Calculations on V substituting for W in WN2 [Fd-3m] (25% V) with r2SCAN (remark: doubtful) yield a total magnetization of the cell of 0.245 μ_B and a largest on-site spin moment of 0.035 μ_B.

With PBEsol, we obtain for Na3Fe3Se6H2O22 [P1] (close pair) a total magnetization of the cell of 13 μ_B and a largest on-site spin moment of 3.786 μ_B.

Calculations on a neutral oxygen monovacancy (V_O) (next to 2 Mn and 2 Ni) in inverse spinel nickel manganite [Imma] (28 atoms/cell) with r2SCAN yield a total magnetization of the cell of 0.000 μ_B and a largest on-site spin moment of 4.459 μ_B.

With r2SCAN+rVV10, we obtain for a neutral H interstitial in K2ThSnSe4 [P2/m] (32-atom cell) (remark: doubtful) a total magnetization of the cell of 0.489 μ_B and a largest on-site spin moment of 0.053 μ_B.

Calculations on Fe substituting for Ir in Ba2IrO4 [I4/mmm] (1 in 5) with HSE06 (remark: doubtful) yield a total magnetization of the cell of 10 μ_B.

Calculations on bismuth on the selenium site (Bi_Se) (site 3 of 3) in W₃MoSe₃Te₅ [Cm] (1-in-6 replacement) with TASK (remark: doubtful: the moment doesn't fit the electron count, so bands are partly filled on this k-mesh) yield a total magnetization of the cell of 0.855 μ_B and a largest on-site spin moment of 0.286 μ_B.

Calculations on Sb substituting for Pb in MgPbBr4 [P2/m] (1 in 4) with LDA yield a total magnetization of the cell of 0.998 μ_B and a largest on-site spin moment of 0.253 μ_B.

Calculations on germanium on the phosphorus site (Ge_P) in ADP (H₆PNO₄) [I4̄2d] (1-in-4 replacement) with DD-RSH-CAM yield a total magnetization of the cell of 1 μ_B.

With LDA, we obtain for a neutral magnesium monovacancy (V_Mg) in Mg₂Ga₃AlO₈ [C2/m] (28 atoms/cell) a total magnetization of the cell of 2 μ_B and a largest on-site spin moment of 0.416 μ_B.

Calculations on a neutral bismuth monovacancy (V_Bi) (site 2 of 3) in Bi₃SbSTe₅ [Cm] (30 atoms/cell) with MS0 (remark: doubtful: the moment doesn't fit the electron count, so bands are partly filled on this k-mesh) yield a total magnetization of the cell of 1.445 μ_B and a largest on-site spin moment of 0.242 μ_B.

Calculations on a neutral Sc vacancy (site 2 of 4) in Sc5Al3N8 [P-4] (32-atom cell) with rMS-RPBEl yield a total magnetization of the cell of 0.999 μ_B and a largest on-site spin moment of 0.155 μ_B.

Calculations on a neutral arsenic-on-iron antisite (As_Fe) in PrFe₄As₁₂ [Im3̄] (34 atoms/cell) with PBEsol (remark: doubtful) yield a total magnetization of the cell of 4.604 μ_B and a largest on-site spin moment of 2.111 μ_B.

With r2SCAN+rVV10, we obtain for a neutral aluminum monovacancy (V_Al) in Mg₄AlNbO₈ [F4̄3m] (56 atoms/cell) a total magnetization of the cell of 3 μ_B and a largest on-site spin moment of 0.610 μ_B.

Calculations on a neutral V vacancy (next to 5 Al, 4 Co and 5 V) in V2CoAl [I4/mmm] (32-atom cell) with EV93 (remark: doubtful) yield a total magnetization of the cell of 4.914 μ_B.

Calculations on sulfur on the phosphorus site (S_P) in CsAgPSe₃ [P2₁/c] (1-in-4 replacement) with PBEsol (remark: doubtful: the moment doesn't fit the electron count, so bands are partly filled on this k-mesh) yield a total magnetization of the cell of 0.888 μ_B and a largest on-site spin moment of 0.178 μ_B.

With MGGAC, we obtain for yttrium on the tin site (Y_Sn) in Ca₂SnO₄ (dicalcium stannate) [Pbam] (1-in-4 replacement) a total magnetization of the cell of 0.996 μ_B and a largest on-site spin moment of 0.302 μ_B.

With HSE06, we obtain for niobium on the chromium site (Nb_Cr) (site 1 of 2) in SrCr₄Se₈ [R3̄m] (1-in-8 replacement) a total magnetization of the cell of 19.69 μ_B and a largest on-site spin moment of 3.033 μ_B.

Calculations on C substituting for P in K2NaInP2 [C2/c] (1 in 8) with r2SCAN yield a total magnetization of the cell of 0.999 μ_B and a largest on-site spin moment of 0.372 μ_B.

Calculations on neutral lithium at an interstitial site (Liᵢ) in AlVO₄ (aluminum orthovanadate) [P2/c] (24 atoms/cell) with TASK yield a total magnetization of the cell of 1 μ_B and a largest on-site spin moment of 0.915 μ_B.

Calculations on chlorine on the oxygen site (Cl_O) (site 1 of 3) in Rb₂MoO₄ (dirubidium molybdate) [C2/m] (1-in-16 replacement) with PBEsol (remark: doubtful: it relaxed to a cell whose proportions differ from the given one's by over 8%) yield a total magnetization of the cell of 1 μ_B and a largest on-site spin moment of 0.621 μ_B.

With HSE06, we obtain for Pb substituting for Ag in Ag2IrF6 [P-31m] (8.33% Pb) a total magnetization of the cell of 5 μ_B and a largest on-site spin moment of 0.516 μ_B.

With r2SCAN, we obtain for tungsten on the uranium site (W_U) in Ba₂UMnO₆ [Fm3̄m] (1-in-4 replacement) a total magnetization of the cell of 20 μ_B and a largest on-site spin moment of 4.285 μ_B.

Calculations on carbon on the oxygen site (C_O) (site 1 of 4) in Sr₃Sn₂O₇ [Cmcm] (1-in-14 replacement) with PBEsol yield a total magnetization of the cell of 2 μ_B and a largest on-site spin moment of 1.169 μ_B.

Calculations on a neutral Ag vacancy in a sheet of Ag2MoBr6 (36-atom cell) with HSE03 yield a total magnetization of the cell of 7 μ_B and a largest on-site spin moment of 1.856 μ_B.

Calculations on chlorine on the oxygen site (Cl_O) in PuOF (plutonium(III) oxyfluoride) [P4/nmm] (1-in-8 replacement) with MS-B86bl yield a total magnetization of the cell of 41 μ_B and a largest on-site spin moment of 5.169 μ_B.

Calculations on selenium on the phosphorus site (Se_P) (site 2 of 2) in RbP₂H₃O₆ [P1̄] (1-in-4 replacement) with PBEsol yield a total magnetization of the cell of 1 μ_B and a largest on-site spin moment of 0.211 μ_B.

With mBEEF, we obtain for Ge substituting for O in LiLa2FeO6 [R-3] (1 in 24) (remark: not the ground state) a total magnetization of the cell of 14 μ_B and a largest on-site spin moment of 3.244 μ_B.

With WC, we obtain for a neutral magnesium monovacancy (V_Mg) (next to 3 S and 1 Se) in Mg₂Cd₅S₅Se₂ [Cm] (28 atoms/cell) (remark: doubtful: the moment doesn't fit the electron count, so bands are partly filled on this k-mesh) a total magnetization of the cell of 0.806 μ_B and a largest on-site spin moment of 0.449 μ_B.

Calculations on silicon on the nitrogen site (Si_N) (next to 1 Al and 3 Ga) in InGa₅Al₂N₈ [P4̄m2] (1-in-16 replacement) with r2SCAN yield a total magnetization of the cell of 1 μ_B and a largest on-site spin moment of 0.220 μ_B.

With r2SCAN, we obtain for Sb substituting for Te (next to 3 Cd and 1 Mg) in MgCd3S3Te [Cm] (1 in 4) (remark: doubtful) a total magnetization of the cell of 0.333 μ_B and a largest on-site spin moment of 0.105 μ_B.

With TASK, we obtain for titanium on the tellurium site (Ti_Te) in β-tellurium(VI) oxide (1-in-8 replacement) a total magnetization of the cell of 2 μ_B and a largest on-site spin moment of 0.222 μ_B.

Calculations on antimony on the lithium site (Sb_Li) in lithium niobite (LiNbO₂) (1-in-8 replacement) with r2SCAN yield a total magnetization of the cell of 2 μ_B and a largest on-site spin moment of 0.530 μ_B.